At the r²SCAN level, monoclinic Rb3KSb2O5 (space group Cm) shows an average partial charge on rubidium by Bader partitioning of 0.84 e, an average partial charge on potassium by Bader partitioning of 0.85 e, an average partial charge on antimony by Bader partitioning of 1.68 e and an average partial charge on oxygen by Bader partitioning of -1.34 e.
According to r²SCAN, rhombohedral Y2FeAl3 (space group R-3m) has an average partial charge on yttrium by Bader partitioning of 1.43 e, an average partial charge on iron by Bader partitioning of -1.07 e and an average partial charge on aluminum by Bader partitioning of -0.59 e.
According to r²SCAN, orthorhombic TiVB4 (space group Immm) has an average partial charge on titanium by Bader partitioning of 1.53 e, an average partial charge on vanadium by Bader partitioning of 1.30 e and an average partial charge on boron by Bader partitioning of -0.71 e.
According to r²SCAN, orthorhombic La3Ir2Pd2Ge4 (space group Immm) has an average partial charge on lanthanum by Bader partitioning of 1.60 e, an average partial charge on iridium by Bader partitioning of -0.89 e, an average partial charge on palladium by Bader partitioning of -0.94 e and an average partial charge on germanium by Bader partitioning of -0.29 e.
According to r²SCAN+U, trigonal Tl3Fe2PaO6 (space group P-3m1) has an average partial charge on thallium by Bader partitioning of 0.67 e, an average partial charge on iron by Bader partitioning of 1.33 e, an average partial charge on protactinium by Bader partitioning of 2.97 e and an average partial charge on oxygen by Bader partitioning of -1.28 e.
According to r²SCAN, orthorhombic ZrNi6Al6 (space group Immm) has an average partial charge on zirconium by Bader partitioning of 1.40 e, an average partial charge on nickel by Bader partitioning of -1.59 e and an average partial charge on aluminum by Bader partitioning of 1.36 e.
At the r²SCAN level, cubic SrGd2O4 (space group Fd-3m) shows an average partial charge on strontium by Bader partitioning of 1.60 e, an average partial charge on gadolinium by Bader partitioning of 2.10 e and an average partial charge on oxygen by Bader partitioning of -1.45 e.
At the r²SCAN level, Pr5Si3N9 (space group Cmce) shows an average partial charge on praseodymium by Bader partitioning of 1.98 e, an average partial charge on silicon by Bader partitioning of 3.16 e and an average partial charge on nitrogen by Bader partitioning of -2.15 e.
At the r²SCAN level, tetragonal GaBF4 (space group I-42m) shows an average partial charge on gallium by Bader partitioning of 0.95 e, an average partial charge on boron by Bader partitioning of 2.52 e and an average partial charge on fluorine by Bader partitioning of -0.87 e.
At the r²SCAN+rVV10 level, rhombohedral SrPb2As2 (space group R-3m) shows an average partial charge on strontium by Bader partitioning of 1.41 e, an average partial charge on lead by Bader partitioning of 0.48 e and an average partial charge on arsenic by Bader partitioning of -1.19 e.
At the r²SCAN+rVV10 level, triclinic C30H30Gd2N2O16 (space group P-1) shows an average partial charge on nitrogen by Bader partitioning of -1.31 e, an average partial charge on hydrogen by Bader partitioning of 0.15 e, an average partial charge on gadolinium by Bader partitioning of 2.28 e, an average partial charge on carbon by Bader partitioning of 0.46 e and an average partial charge on oxygen by Bader partitioning of -1.27 e.
At the r²SCAN level, tetragonal SmRu4B4 (space group I4_1/acd) shows an average partial charge on samarium by Bader partitioning of 1.64 e, an average partial charge on ruthenium by Bader partitioning of -0.16 e and an average partial charge on boron by Bader partitioning of -0.25 e.